Compound, Space group, Functional, E_form [eV atom⁻¹]
Ag6F5Se, C2/m, r2SCAN, -1.0
CeCs3Se8Y3, R-3m, r²SCAN+rVV10, -2.0
CaSc2Cu3, P4/mmm, r2SCAN, -0.2
CaLaCu4, Immm, r2SCAN, -0.1
CrP4V, Cm, r2SCAN, -0.5
Br9Cd2Rb3Sr, P-3m1, r²SCAN+rVV10, -1.7
B7Cl7Pr8, P-1, r2SCAN, -1.4
Cs2Ge3O9Zr, P63/m, r2SCAN, -2.3